First-principles data

wurtzite ZnS containing 25 at.% magnesium relative to total cations, zero pressure, single Zn36Mg12S48 SQS realization, lowest switching path found with all atoms free to move independently, 48 f.u. by HSE06 on r2SCAN+rVV10 geometries -> calculated band gap (at the transition state) 3.6 eV
rutile TiO2 with 1 Sr for Ti and 2 Ta for Ti in 16 formula units, lowest arrangement found, stress-free, space group P1 by HSE06 on r2SCAN+rVV10 geometries (remark: not checked against measurements; the rutile cell can't hold a distortion that may lower it) -> calculated band gap 3.5 eV